DFT results

crystal	space group	method	calculated band gap [eV]
CaAgInSe3	Cm, no. 8	PBE0	1.93
TaNb5N6	P-6, no. 174	DFT (r2SCAN)	0.00